First-principles data

At the r2SCAN+rVV10 level, La4PtSe3 (space group Cmmm) shows a bulk modulus of 71 GPa.
According to r2SCAN, Ga2AlN3 (space group Imm2) has a density of 5.22 g/cm³, an energy above competing phases of 13 meV/atom and a cohesive energy of 4.91 eV/atom.
According to r2SCAN, orthorhombic SrCuO2 has a density of 5.34 g/cm³, an energy above competing phases of -10 meV/atom and a cohesive energy of 4.78 eV/atom. Experimentally, it has a density of 5.32 g/cm³ (single crystal, X-ray density).
At the r2SCAN level, SrGaGe2 (space group Cmcm) shows a magnetic moment of 0.00 μB per atom.
At the r2SCAN level, K2MgMoO2(AsO4)2 (space group P1) shows a density of 3.48 g/cm³, an energy above competing phases of 0 meV/atom and a cohesive energy of 4.71 eV/atom.
At the r2SCAN+rVV10, against HSE06's band edges level, Tl_Mg in MgCdSe2 (space group P-4m2) shows a defect's donor level, below the conduction-band bottom of 1.05 eV, a defect's deepest level, from the nearer band edge of 1.05 eV, a peak of the defect's emission of 0.91 eV and a defect's classical barrier to capture of 0.39 eV.
According to r2SCAN+rVV10, Hg8Cd3PtTe8S4 (space group Cm) (NM calculation) has a volume of 30.1 Å³ per atom.
At the r2SCAN+rVV10 level, a (0 1 0)-oriented surface of LiTeBr4 (space group Cccm) shows a work function of 5.48 eV.
According to r2SCAN, NdIr3Si2 (space group Imma) has a mean energy of a set of vacancies of 1.88 eV.
According to r2SCAN+rVV10, TbBiO2Cl2 (space group P4/nmm) has a density of 7.39 g/cm³ and an energy above competing phases of 11 meV/atom.
According to RPBE, the (100) surface of MnFeCo2 (space group P4/mmm) has an adsorption energy of H by RPBE of -0.64 eV, an adsorption energy of S by RPBE of -2.32 eV and an adsorption energy of H less that of S by RPBE of 1.68 eV.
According to r2SCAN, a (3 1 0)-oriented surface of half-Heusler YPdBi (space group F-43m) has a surface energy of 1.14 J/m².
According to HSE06+D3, Zn3TeSe2 (space group Cc) has a calculated band gap of 2.34 eV.
At the HSE06 level, Ti6N5 (space group C2/m) shows a calculated band gap of 0.00 eV.
According to r2SCAN, Ta2Al4C5 (space group R-3m) has a formation energy of -0.35 eV per atom.
According to r2SCAN+rVV10, post-perovskite MgGeO3 (space group Cmcm) has a formation energy of -2.29 eV per atom. In experiments on MgGeO3 (phase not stated), the formation enthalpy is -2.5046 eV/atom (298 K).